| crystal | symmetry | theory | result | experimental value |
|---|---|---|---|---|
| KTl(HF2)2 | I422 | r2SCAN shifted to the HSE06 gap + SOC | long-wavelength index of refraction 1.58; clamped-ion dielectric permittivity ε(∞) 2.51; refractive index n (λ = 589 nm) 1.61; long-wavelength refractive-index anisotropy 0.008; birefringence value (Δn) at λ = 589 nm 0.007; Abbe's number 38 | - |
| Rb2Ti4O9 (rubidium tetratitanate) | C2/m | r2SCAN shifted to the HSE06 gap | long-wavelength index of refraction 2.00; clamped-ion dielectric permittivity ε(∞) 4.01; refractive index n (λ = 589 nm) 2.06; long-wavelength refractive-index anisotropy 0.093; birefringence value (Δn) at λ = 589 nm 0.097; Abbe's number 27 | - |
| C10H8N6Se2Zn | Cmce | r2SCAN+rVV10 shifted to the HSE06 gap | long-wavelength index of refraction 1.87; clamped-ion dielectric permittivity ε(∞) 3.51; refractive index n (λ = 589 nm) 1.94; long-wavelength refractive-index anisotropy 0.361; birefringence value (Δn) at λ = 589 nm 0.411; Abbe's number 18 | - |
| ordered Rb0.75Na0.25F | I4/mmm | r2SCAN shifted to the HSE06 gap | long-wavelength index of refraction 1.42; clamped-ion dielectric permittivity ε(∞) 2.01; refractive index n (λ = 589 nm) 1.42; long-wavelength refractive-index anisotropy 0.005; birefringence value (Δn) at λ = 589 nm 0.005; Abbe's number 91 | - |
| Rb3Sr2CaCl9 | P-3m1 | r2SCAN+rVV10 shifted to the HSE06 gap | long-wavelength index of refraction 1.59; clamped-ion dielectric permittivity ε(∞) 2.52; refractive index n (λ = 589 nm) 1.61; long-wavelength refractive-index anisotropy 0.000; birefringence value (Δn) at λ = 589 nm 0.001; Abbe's number 46 | - |
| CrF3 | Pm-3m | r2SCAN+U shifted to the HSE06 gap | long-wavelength index of refraction 1.51; clamped-ion dielectric permittivity ε(∞) 2.28; refractive index n (λ = 589 nm) 1.52; Abbe's number 52; photon energy at which the direct absorption coefficient reaches 1 μm⁻¹ 5.56 eV; calculated excess of the optical onset over the energy gap 0.53 eV | CrF3 (R-3c): refractive index = 1.582 (at 589 nm, greatest principal value) |
| Rb3KW2S8 | P-3m1 | r2SCAN+rVV10 shifted to the HSE06 gap | long-wavelength index of refraction 2.13; clamped-ion dielectric permittivity ε(∞) 4.54; refractive index n (λ = 589 nm) 2.31; long-wavelength refractive-index anisotropy 0.042; birefringence value (Δn) at λ = 589 nm 0.037; Abbe's number 7.0 | - |
| DyCu(TeO3)2Cl | P21/c | r2SCAN shifted to the HSE06 gap | long-wavelength index of refraction 1.92; clamped-ion dielectric permittivity ε(∞) 3.68; refractive index n (λ = 589 nm) 1.96; long-wavelength refractive-index anisotropy 0.162; birefringence value (Δn) at λ = 589 nm 0.181; Abbe's number 32 | - |
| Ca2BiF | P21/c | r2SCAN shifted to the HSE06 gap + SOC | long-wavelength index of refraction 2.90; clamped-ion dielectric permittivity ε(∞) 8.41; refractive index n (λ = 589 nm) 3.57; long-wavelength refractive-index anisotropy 0.108; birefringence value (Δn) at λ = 589 nm 0.412; photon energy at which the direct absorption coefficient reaches 1 μm⁻¹ 1.34 eV | - |
| USb2S6 | C2/m | r2SCAN+rVV10 shifted to the HSE06 gap | long-wavelength index of refraction 3.25; clamped-ion dielectric permittivity ε(∞) 10.5; refractive index n (λ = 589 nm) 3.44; long-wavelength refractive-index anisotropy 0.691; birefringence value (Δn) at λ = 589 nm 1.526; photon energy at which the direct absorption coefficient reaches 1 μm⁻¹ 1.42 eV | - |
| AcNb6Cl18 | R-3 | r2SCAN+rVV10 shifted to the HSE06 gap | long-wavelength index of refraction 2.40; clamped-ion dielectric permittivity ε(∞) 5.75; refractive index n (λ = 589 nm) 2.56; long-wavelength refractive-index anisotropy 0.008; birefringence value (Δn) at λ = 589 nm 0.027; photon energy at which the direct absorption coefficient reaches 1 μm⁻¹ 1.43 eV | - |
| Bi6HfO8(PO4)2 | C2 | r2SCAN shifted to the HSE06 gap + SOC | long-wavelength index of refraction 2.17; clamped-ion dielectric permittivity ε(∞) 4.69; refractive index n (λ = 589 nm) 2.24; long-wavelength refractive-index anisotropy 0.101; birefringence value (Δn) at λ = 589 nm 0.115; Abbe's number 22 | - |
| TlAuS | Pmma | r2SCAN+rVV10 shifted to the HSE06 gap | long-wavelength index of refraction 3.25; clamped-ion dielectric permittivity ε(∞) 10.6; refractive index n (λ = 589 nm) 3.93; long-wavelength refractive-index anisotropy 0.131; birefringence value (Δn) at λ = 589 nm 0.487; photon energy at which the direct absorption coefficient reaches 1 μm⁻¹ 1.26 eV | - |
| Cs2TlAlF6 | Fm-3m | r2SCAN shifted to the HSE06 gap | long-wavelength index of refraction 1.60; clamped-ion dielectric permittivity ε(∞) 2.57; refractive index n (λ = 589 nm) 1.62; Abbe's number 51; photon energy at which the direct absorption coefficient reaches 1 μm⁻¹ 7.02 eV; calculated excess of the optical onset over the energy gap 0.24 eV | - |
| Sm(CN2)Cl | P21/m | r2SCAN shifted to the HSE06 gap | long-wavelength index of refraction 2.10; clamped-ion dielectric permittivity ε(∞) 4.39; refractive index n (λ = 589 nm) 2.15; long-wavelength refractive-index anisotropy 0.447; birefringence value (Δn) at λ = 589 nm 0.495; Abbe's number 29 | - |
| CaF2 (calcium fluoride) | Fm-3m | r2SCAN shifted to the HSE06 gap | long-wavelength index of refraction 1.46; clamped-ion dielectric permittivity ε(∞) 2.14; refractive index n (λ = 589 nm) 1.47; Abbe's number 110; photon energy at which the direct absorption coefficient reaches 1 μm⁻¹ 9.72 eV; calculated excess of the optical onset over the energy gap 0.27 eV | refractive index = 1.43 (fluorite, at 1000 nm), electronic permittivity = 2.05 |
| BaZrGe2O7 | C2 | r2SCAN shifted to the HSE06 gap | long-wavelength index of refraction 1.82; clamped-ion dielectric permittivity ε(∞) 3.33; refractive index n (λ = 589 nm) 1.85; long-wavelength refractive-index anisotropy 0.043; birefringence value (Δn) at λ = 589 nm 0.044; Abbe's number 45 | - |
| CsNa2CrH6 | Pnnm | r2SCAN shifted to the HSE06 gap | long-wavelength index of refraction 1.76; clamped-ion dielectric permittivity ε(∞) 3.10; refractive index n (λ = 589 nm) 1.81; long-wavelength refractive-index anisotropy 0.014; birefringence value (Δn) at λ = 589 nm 0.016; Abbe's number 24 | - |
| CsBe2VCl8 | R-3 | r2SCAN+U+rVV10 shifted to the HSE06 gap | long-wavelength index of refraction 1.82; clamped-ion dielectric permittivity ε(∞) 3.30; refractive index n (λ = 589 nm) 1.87; long-wavelength refractive-index anisotropy 0.001; birefringence value (Δn) at λ = 589 nm 0.004; Abbe's number 15 | - |
| Ba2CaB6O12 | R-3c | r2SCAN shifted to the HSE06 gap | long-wavelength index of refraction 1.65; clamped-ion dielectric permittivity ε(∞) 2.71; refractive index n (λ = 589 nm) 1.66; long-wavelength refractive-index anisotropy 0.082; birefringence value (Δn) at λ = 589 nm 0.085; Abbe's number 69 | - |
| GaCr3Se5 | C2/m | r2SCAN shifted to the HSE06 gap | long-wavelength index of refraction 3.39; clamped-ion dielectric permittivity ε(∞) 11.5; refractive index n (λ = 589 nm) 3.66; long-wavelength refractive-index anisotropy 0.243; birefringence value (Δn) at λ = 589 nm 0.452; photon energy at which the direct absorption coefficient reaches 1 μm⁻¹ 1.15 eV | - |
| InSeF | C2/m | r2SCAN+rVV10 shifted to the HSE06 gap | long-wavelength index of refraction 2.30; clamped-ion dielectric permittivity ε(∞) 5.31; refractive index n (λ = 589 nm) 2.48; long-wavelength refractive-index anisotropy 0.275; birefringence value (Δn) at λ = 589 nm 0.393; photon energy at which the direct absorption coefficient reaches 1 μm⁻¹ 2.36 eV | - |
| NaSb5O8 | P-1 | r2SCAN shifted to the HSE06 gap | long-wavelength index of refraction 2.08; clamped-ion dielectric permittivity ε(∞) 4.34; refractive index n (λ = 589 nm) 2.16; long-wavelength refractive-index anisotropy 0.092; birefringence value (Δn) at λ = 589 nm 0.103; Abbe's number 18 | - |
| BaCaMoF7 | P21/c | r2SCAN+U shifted to the HSE06 gap | long-wavelength index of refraction 1.58; clamped-ion dielectric permittivity ε(∞) 2.49; refractive index n (λ = 589 nm) 1.59; long-wavelength refractive-index anisotropy 0.016; birefringence value (Δn) at λ = 589 nm 0.017; Abbe's number 65 | - |
| SrPbSn2Br8 | P2/m | r2SCAN shifted to the HSE06 gap + SOC | long-wavelength index of refraction 2.16; clamped-ion dielectric permittivity ε(∞) 4.68; refractive index n (λ = 589 nm) 2.32; long-wavelength refractive-index anisotropy 0.038; birefringence value (Δn) at λ = 589 nm 0.060; Abbe's number 8.0 | - |
| Rb2KAs2Cl9 | P321 | r2SCAN+rVV10 shifted to the HSE06 gap | long-wavelength index of refraction 2.03; clamped-ion dielectric permittivity ε(∞) 4.14; refractive index n (λ = 589 nm) 2.16; long-wavelength refractive-index anisotropy 0.005; birefringence value (Δn) at λ = 589 nm 0.007; Abbe's number 10 | - |
| NaBiSnS3 | P21/m | r2SCAN+rVV10 shifted to the HSE06 gap | long-wavelength index of refraction 2.97; clamped-ion dielectric permittivity ε(∞) 8.83; refractive index n (λ = 589 nm) 3.53; long-wavelength refractive-index anisotropy 0.075; birefringence value (Δn) at λ = 589 nm 0.243; photon energy at which the direct absorption coefficient reaches 1 μm⁻¹ 2.07 eV | - |
| Tl3PbCu2F9 | C2/m | r2SCAN shifted to the HSE06 gap | long-wavelength index of refraction 1.78; clamped-ion dielectric permittivity ε(∞) 3.18; refractive index n (λ = 589 nm) 1.82; long-wavelength refractive-index anisotropy 0.040; birefringence value (Δn) at λ = 589 nm 0.047; Abbe's number 31 | - |
| Tl2AgAsCl6 | I4/m | r2SCAN+rVV10 shifted to the HSE06 gap | long-wavelength index of refraction 2.29; clamped-ion dielectric permittivity ε(∞) 5.26; refractive index n (λ = 589 nm) 2.45; long-wavelength refractive-index anisotropy 0.045; birefringence value (Δn) at λ = 589 nm 0.059; photon energy at which the direct absorption coefficient reaches 1 μm⁻¹ 3.33 eV | - |
| ScSAt | Pmmn | r2SCAN shifted to the HSE06 gap + SOC | long-wavelength index of refraction 2.55; clamped-ion dielectric permittivity ε(∞) 6.49; refractive index n (λ = 589 nm) 3.01; long-wavelength refractive-index anisotropy 0.282; birefringence value (Δn) at λ = 589 nm 0.628; photon energy at which the direct absorption coefficient reaches 1 μm⁻¹ 2.00 eV | - |
| AuTcBr6 | C2/m | r2SCAN+rVV10 shifted to the HSE06 gap | long-wavelength index of refraction 2.79; clamped-ion dielectric permittivity ε(∞) 7.78; refractive index n (λ = 589 nm) 2.43; long-wavelength refractive-index anisotropy 0.745; birefringence value (Δn) at λ = 589 nm 1.133; photon energy at which the direct absorption coefficient reaches 1 μm⁻¹ 1.31 eV | - |
| FeV3O8 | P-1 | r2SCAN+U shifted to the HSE06 gap | long-wavelength index of refraction 2.42; clamped-ion dielectric permittivity ε(∞) 5.86; refractive index n (λ = 589 nm) 2.66; long-wavelength refractive-index anisotropy 0.239; birefringence value (Δn) at λ = 589 nm 0.333; photon energy at which the direct absorption coefficient reaches 1 μm⁻¹ 2.37 eV | - |